DFT results

At the r2SCAN+rVV10 level, 6H-CdI2 (No. 164) (at a temperature of 300 K) shows a v_median of heat carriers along the axis of largest κ of 1.2 km/s and a median relaxation time of heat-carrying phonons along the highest-κ direction of 6.0 ps. At the HSE06+SOC level, p-type conduction in lithium strontium silicide LiSr2Si3 (No. 70) shows a Seebeck coefficient at 300 K and a carrier concentration of 1e+18 cm⁻³ of 53 μV/K, a Seebeck coefficient at 300 K and a carrier concentration of 1e+19 cm⁻³ of 73 μV/K, a Seebeck coefficient at 300 K and a carrier concentration of 1e+20 cm⁻³ of 127 μV/K and a Seebeck coefficient at 300 K and a carrier concentration of 1e+21 cm⁻³ of 40 μV/K. According to r²SCAN, BeGeAsP (No. 9) has a V/N of 18.6 Å3/atom. At the r2SCAN+SOC level, electrons in lautite (CuAsS) (Pnma) (remark: The undoped crystal's own electrons and holes change the coefficient by 10 μV/K or more up to 10¹⁹ per cm³ at 300 K, up to 10²⁰ at 600 K and up to 10²⁰ at 900 K, and the second set's often at heavier doping and lower temperature too. Those values hang on the overlap, and on giving electrons and holes the same relaxation time. r2SCAN can close a real gap. HSE06 gives these bands a gap of 0.57 eV) shows a highest power factor normalised by the relaxation time at 300 K of 14 ×10¹⁰ W/(m K² s), a highest power factor normalised by the relaxation time at 600 K of 36 ×10¹⁰ W/(m K² s) and a highest power factor normalised by the relaxation time at 900 K of 54 ×10¹⁰ W/(m K² s).